First-principles data

crystal  case  method  remark  result
decomposition of SiBrI₂* into SiI₂* and Br* over the Mo/Si-terminated (110) facet of MoSi₂ in its tetragonal phase  -  RPBE//rev-vdW-DF2  not checked against measurements  reaction energy (each species adsorbed separately) 0.06 eV
α-cristobalite SiO2(101) with 4.9 single silanols per nm²  reaction La-O-H* + SiH(NMe2)3 → La-O-SiH(NMe2)2* + HNMe2 (next cycle's ligand exchange; following O-H* + LaCp3 → O-La(C5H5)2* + CpH and then O-La(C5H5)2* + H2O → O-La(C5H5)(OH)* + CpH and then O-La(C5H5)(OH)* + H2O → O-La(OH)2* + CpH; the grafted La is bonded to two O and two OH of the surface), 1.63 nm² cell  rev-vdW-DF2//r²SCAN+rVV10  not checked against measurements; the by-product is still bonded; the reference surface relaxed to a lower form; the starting fragment isn't quite the equation's  reaction energy (from the separated reactants to the adsorbed products, before desorption) -1.47 eV; desorption energy of the gaseous product 0.59 eV
Ge(110) with a monolayer of H (one on each outermost Ge atom)  etch step (*Ge)(*GeH)2GeH + H(g) → Ge-H-Ge, with the radical bridging the two atoms whose bond has parted (H• breaking the Ge-Ge chain bond), 1.36 nm² surface cell  RPBE//r²SCAN+rVV10  not checked against measurements  reaction energy (from the separated reactants to the product) -0.36 eV
reaction CNH* → NH* + C* on Al/Cu-terminated η2-CuAl(001) (axes b < c < a)  -  RPBE//rev-vdW-DF2  not checked against measurements  reaction energy (each species adsorbed separately) -0.29 eV
the reaction CHCHCCHCCH* → CHCCHCCHC* + H* on Rh(100)  -  RPBE//rev-vdW-DF2  not checked against measurements  reaction energy (each species adsorbed separately) 0.08 eV
CH₂C(O)CC(CH)O* dissociation into CH₂C(O)CCO* and CH* on O-precovered Ir(211) (3.7 O/nm²)  surface cell area 1.09 nm²  RPBE//rev-vdW-DF2  not checked against measurements  reaction energy (each species adsorbed separately) -0.48 eV
NH₂/OH/NH-terminated a-Si₂N₂O (1.7, 3.4 and 3.4 groups/nm², respectively)  etch step (*N)(*O)2Si(NH2) + HF(g) + HF(g) → (*N)(*O)2SiF + HF(g) + NH3(g) (HF replacing NH2, with a second HF as the proton's relay), Si site, starting coordination 2 O (1.63, 1.64 Å) + 2 N (1.71, 1.72 Å), rupture of the 1.71 Å bond, lateral cell area 1.18 nm²  r²SCAN+rVV10  not checked against measurements; its edge-sharing tetrahedra may be unusually reactive; one patch of a glass that a learned potential made; one site of one small amorphous model; the surface is metastable, as it has a lower form  reaction energy (from the separated reactants to the separated products) -0.92 eV; reaction energy (from the separated reactants to the adsorbed products, before desorption) -2.08 eV; desorption energy of both gaseous products 1.15 eV
Si₃H₈* → SiH₃SiH₂SiH₂* + H* on Si/Ti-terminated Ti₅Si₃(0001)  -  RPBE//rev-vdW-DF2  not checked against measurements; the program warned about an electronic state; an adsorbate has partly split  reaction energy (each species adsorbed separately) -1.51 eV
otherwise H-saturated Si(001)(2×1) containing rebonded SB steps  reaction Cl* + H* → HCl(g) (recombinative desorption) at two neighbouring rebonded atoms at a step's foot (Si-Cl and Ge-H), 4.73 nm² surface cell  RPBE//r²SCAN+rVV10  not checked against measurements  reaction energy (to the separated products) 2.39 eV
amorphous CaMgSi₂O₆ network  reaction Mg-O + HF → Mg-F + H-O of one molecule with one Mg-O bond, at one 1.91 Å bond picked for a low product, with the attacked Mg bonded to 5 O, and the leaving O to 1 Si, 1 Mg and 1 Ca at angles of 98° and 123° to the bond  rev-vdW-DF2 on r²SCAN+rVV10 geometries  the same calculation in r2SCAN+rVV10 missed its lab check on reaction energies; a learned potential made the glass; other bonds change too; the search is unsure in glasses with a metal; the molecule falls apart with no barrier; the attacked bond doesn't fully break  reaction energy (from the free gas and the empty glass, negative if favourable) -1.57 eV
reaction Al(N(CH3)2)2(acac)* → Al(N(CH3)2)2* + acac* on Al-terminated NiAl(100)  acac: acetylacetonate  optB88-vdW//rev-vdW-DF2  this method puts whole depositions too far uphill  reaction energy (each species adsorbed separately) -0.12 eV
hydrogenated amorphous silicon, with 10% H (modelled as H12Si108)  reaction Si-Si + HBr → Si-Br + H-Si of one molecule with one Si-Si bond, at one 2.33 Å bond picked for a low transition state, with the attacked Si bonded to 4 Si, and the leaving Si to 4 Si at angles of 89°, 111° and 134° to the bond  r²SCAN on r²SCAN+rVV10 geometries  the same calculation in r2SCAN+rVV10 missed its lab check on reaction energies; a learned potential made the glass; other bonds change too; some cells of the glass have a lower form; the attacked bond doesn't fully break  reaction energy (from the free gas and the empty glass, negative if favourable) -0.05 eV
bare Co(0001)  reaction W(CO)5* → W(CO)4* + CO* (further dissociation; following W(CO)6 → W(CO)5* + CO*; the grafted W is bonded to three Co of the surface), 0.84 nm² cell  rev-vdW-DF2//r²SCAN+rVV10  not checked against measurements; the initial surface has a lower form  reaction energy 0.05 eV; reaction energy (to the product, at the best site found) -0.21 eV
hydroxylated hexagonal La₂O₃(0001) at a coverage of 10.0 OH per nm²  reaction O-H* + O-Zr(C5H5)(NMe2)2* → (O)2Zr(C5H5)(NMe2)* + HNMe2 (later ligand exchange; following O-H* + ZrCp(NMe2)3 → O-Zr(C5H5)(NMe2)2* + HNMe2; the grafted Zr is bonded to one O and one OH of the surface), 1.20 nm² surface cell  r²SCAN+rVV10  not checked against measurements; may be largely strain; other bonds change too  reaction energy (to the separated products) 0.46 eV; reaction energy (to the adsorbed products, before desorption) -0.25 eV; desorption energy of the gaseous product 0.71 eV
the reaction RuH2(PF3)4* → RuH(PF3)4* + H* on Al/Ru-terminated RuAl(110)  -  RPBE//rev-vdW-DF2  this method puts whole depositions too far uphill; a pose with a barely broken bond is lower  reaction energy (each species adsorbed separately) -1.22 eV
amorphous HfSiO₄ network  reaction Si-O + HCl → Si-Cl + H-O of one molecule with one Si-O bond, single typical site, bond length 1.65 Å, target Si coordination: 4 O, leaving O coordination: 1 Si and 2 Hf, angles to the bond at O: 125°, 137°  r²SCAN on r²SCAN+rVV10 geometries  the same calculation in r2SCAN+rVV10 missed its lab check on reaction energies; a learned potential made the glass; other bonds change too; the search is unsure in glasses with a metal  reaction energy (from the free gas and the empty glass, negative if favourable) 1.28 eV
clean GaN(10-10) surface  etch step SOCl2(g) → Cl (on 1 Ga) + SOCl (on 1 Ga and 1 N) (SOCl2 breaking its S-Cl bond), 0.99 nm² surface cell  r²SCAN+rVV10  not checked against measurements; a lower product lies off this path  reaction energy (from the separated reactants to the product) -3.89 eV
Pt(CH₂)(CH₃)(CO)₂* fragmentation step giving Pt(CH₃)(CO)₂* + CH₂* on an Pt(111) slab  -  RPBE//rev-vdW-DF2  this method puts whole depositions too far uphill; a bond is so stretched that an adsorbate may be little more than its pieces; a ligand is bound by another atom than usual  reaction energy (each species adsorbed separately) 0.16 eV
(0001) surface of AlN, hydrogen-terminated away from the reaction site  reaction OH* + H* → H2O(g) (recombinative desorption) at two neighbouring top atoms (Al-OH and Al-H), three-quarters of the surface atoms H-terminated, A = 1.00 nm² per cell  HSE06-D3(BJ)//r²SCAN+rVV10  not checked against measurements  reaction energy (to the separated products) 4.01 eV; reaction energy (to the adsorbed products, before desorption) 2.09 eV; desorption energy of the gaseous product 1.92 eV
CH₃OH* → CH₂OH* + H* on Ru(0001) precovered with 0.6 cymene nm⁻²  1.59 nm² cell, cymene: p-cymene  RPBE//rev-vdW-DF2  not checked against measurements  reaction energy (each species adsorbed separately) 0.09 eV
dimer-reconstructed Si(100)-(2×1) surface with each dimer atom capped by one Cl  etch step F(g) → F (on the site's own Si), with the surface's Si-Si (the named bond) parted (the first reaction of F• near the Si-Si back bond of (*Si)2SiCl2; once the site has reacted with 1 Cl2), 1.18 nm² surface cell  HSE06-D3(BJ)//r²SCAN+rVV10 with a ωB97M-V cluster correction  not checked against measurements; includes the strain of a crowded layer; its electronic state is in doubt  reaction energy (from the separated reactants to the product) -4.48 eV
W(110) with its terrace covered by 0.9 F per nm²  etch step *WOF + *F → WOF2(g) (the W is an adatom, and takes F from the terrace), 1.13 nm² surface cell  r²SCAN+rVV10  not checked against measurements  reaction energy (to the adsorbed products, before desorption) 0.37 eV
splitting of surface-bound Mo(NH₃)(PF₃)₅ into surface-bound Mo(NH₂)(PF₃)₅ and one hydrogen adatom on the (001) face of beta-Mo₂N terminated by molybdenum and nitrogen  -  optB88-vdW//rev-vdW-DF2  this method puts whole depositions too far uphill  reaction energy (each species adsorbed separately) -0.91 eV
amorphous Ga2O3  reaction Ga-O + HCl → Ga-Cl + H-O of one molecule with one Ga-O bond, at one 2.03 Å bond picked for a low transition state, with the attacked Ga bonded to 5 O, and the leaving O to 4 Ga at angles of 92°, 94° and 138° to the bond  r²SCAN on r²SCAN+rVV10 geometries  the same calculation in r2SCAN+rVV10 missed its lab check on reaction energies; a learned potential made the glass; other bonds change too; the search is unsure in glasses with a metal; the molecule splits at another bond first  reaction energy (from the free gas and the empty glass, negative if favourable) 0.17 eV